First-principles data

With PBE+D3(BJ), we obtain for Al4Ga4N7As (Pm) (+0.8% [100] uniaxial strain) a density of states within about 0.4 eV of the Fermi level of 0.054 states/eV per atom.
With DFT (LDA), we obtain for Pd4Au3Ag2In3 (P-3m1) a density of states within about 0.4 eV of the Fermi level of 0.344 states/eV per atom.
Calculations on HfCo6Ge6 (P6/mmm) (+1.2% biaxial strain in the (0001) plane) with DFT (PBE) yield a density of states within about 0.4 eV of the Fermi level of 0.692 states/eV per atom.
Calculations on GeSi8C3 (Cm) (+2% uniaxial strain along [001]) with DFT (PBE) yield a density of states within about 0.4 eV of the Fermi level of 0.142 states/eV per atom.
With DFT (PBEsol), we obtain for Hf5N5O2 (C2/m) (-1% [010] uniaxial strain) a density of states within about 0.4 eV of the Fermi level of 0.116 states/eV per atom, an energy relative to the unstrained cell of 1.917 meV/atom and a uniaxial stress, positive in tension of -5.307 GPa.
With DFT (PBE), we obtain for TiTaSi4 (Pm) a density of states within about 0.4 eV of the Fermi level of 0.399 states/eV per atom.
Calculations on InAlTi6C2 (Pmma) ((100)-plane biaxial strain: +3%, cell clamped out of plane) with DFT (LDA) yield a density of states within about 0.4 eV of the Fermi level of 0.752 states/eV per atom.
With DFT (LDA), we obtain for W4GeSi7 (Amm2) (P = 4 GPa) a density of states within about 0.4 eV of the Fermi level of 0.134 states/eV per atom.
With DFT (PBEsol), we obtain for MnCdO2 (P3m1) (with the lattice vectors of CdZnO2) a density of states within about 0.4 eV of the Fermi level of 0.192 states/eV per atom, a spin polarisation near the Fermi level of 51.54 % and a largest spin moment on one atom of 4.334 μB.
With DFT (PBE), we obtain for Al3InN2As2 (P3m1) (P3m1 order with 28% unlike pairs) a density of states within about 0.4 eV of the Fermi level of 0.141 states/eV per atom and an energy relative to the P3m1 order with 22% unlike pairs of 49.71 meV/atom.
With DFT (PBE), we obtain for Sn4Cu3Au4Pd (C2/m) (-3.6% [001] uniaxial strain) a density of states within about 0.4 eV of the Fermi level of 0.340 states/eV per atom.
Calculations on MoTa3S7Se (P3m1) with PBE+D3(BJ) (remark: doubtful) yield a density of states within about 0.4 eV of the Fermi level of 0.471 states/eV per atom.
Calculations on MnLa2Ba2O6 (I4/mmm) with DFT (r2SCAN) (remark: doubtful) yield a density of states within about 0.4 eV of the Fermi level of 0.130 states/eV per atom and a spin polarisation near the Fermi level of 24.75 %.
Calculations on Sn8Pd5Au3 (Pm) with r2SCAN+SOC yield a density of states within about 0.4 eV of the Fermi level of 0.358 states/eV per atom.
With DFT (PBEsol), we obtain for Sr10Ge3Si3 (F222) (remark: doubtful) a density of states within about 0.4 eV of the Fermi level of 0.476 states/eV per atom.
With DFT (PBEsol), we obtain for TiScN2 (P3m1) a density of states within about 0.4 eV of the Fermi level of 0.269 states/eV per atom.
Calculations on ReMo2TaS8 (P2/m) with r2SCAN+rVV10 yield a density of states within about 0.4 eV of the Fermi level of 0.561 states/eV per atom.
Calculations on FeBaO3 (Pm-3m) (non-spin-polarized) with DFT (PBE) (remark: doubtful) yield a density of states within about 0.4 eV of the Fermi level of 1.275 states/eV per atom.
Calculations on Y10Ge3Si3 (P-62m) (-2.25% strain along [0001], no Poisson relaxation) with DFT (PBEsol) (remark: doubtful: the average over energy may be far from the value at the Fermi level itself, and can even change the other way) yield a density of states within about 0.4 eV of the Fermi level of 0.674 states/eV per atom.
Calculations on Hg13Fe (C2/m) with DFT (PBEsol) yield a density of states within about 0.4 eV of the Fermi level of 0.423 states/eV per atom, a spin polarisation near the Fermi level of -36.23 % and a largest spin moment on one atom of 2.662 μB.
With DFT (PBE), we obtain for V3NbO8 (Cmmm) (+4.5% shear deformation between [001] and [100]) a density of states within about 0.4 eV of the Fermi level of 0.453 states/eV per atom, a spin polarisation near the Fermi level of 92.46 %, a largest spin moment on one atom of 1.356 μB, an energy relative to the unstrained cell of 7.274 meV/atom and a shear stress of 4.893 GPa.
With DFT (PBE), we obtain for ZrMo5N6 (C2/m) (+1% biaxial strain in the (010) plane) a density of states within about 0.4 eV of the Fermi level of 0.405 states/eV per atom.
Calculations on ZrHf5N6 (C2/m) ((001)-plane biaxial strain: -3%, cell clamped out of plane) with DFT (PBE) yield a density of states within about 0.4 eV of the Fermi level of 0.276 states/eV per atom.
Calculations on Al7NiPt2Ru4 (P4mm) with DFT (PBEsol) yield a density of states within about 0.4 eV of the Fermi level of 0.447 states/eV per atom.
With WC, we obtain for YFeAsS (P4/nmm) (ferromagnetic (001) sheets with alternating magnetization) a density of states within about 0.4 eV of the Fermi level of 0.605 states/eV per atom and a largest spin moment on one atom of 1.968 μB.
Calculations on MgCo6Si4Ge2 (P3m1) with BLYP yield a density of states within about 0.4 eV of the Fermi level of 0.486 states/eV per atom.
With DFT (LDA), we obtain for MoTiTa2S8 (Pmm2) a density of states within about 0.4 eV of the Fermi level of 0.593 states/eV per atom.
With DFT (PBE), we obtain for TaTiC2 (P2/m) a density of states within about 0.4 eV of the Fermi level of 0.294 states/eV per atom.
Calculations on Pb2SnFe6Si3 (P3m1) with r2SCAN+rVV10 yield a density of states within about 0.4 eV of the Fermi level of 0.566 states/eV per atom, a spin polarisation near the Fermi level of -19.50 % and a largest spin moment on one atom of 2.146 μB.
Calculations on ScNi6AsP3 (P-6m2) (-2.4% uniaxial strain along [0001]) with DFT (r2SCAN) yield a density of states within about 0.4 eV of the Fermi level of 0.520 states/eV per atom.
Calculations on MoW2NbS8 (P3m1) ((0001)-plane biaxial strain: +1.6%, cell clamped out of plane) with GFN1-xTB (tight binding) yield a density of states within about 0.4 eV of the Fermi level of 0.255 states/eV per atom, an energy relative to the unstrained cell of 5.644 meV/atom and a mean in-plane stress, positive in tension of 3.120 GPa.
Calculations on omega-phase Ti with DFT (LDA) yield a density of states within about 0.4 eV of the Fermi level of 1.153 states/eV per atom.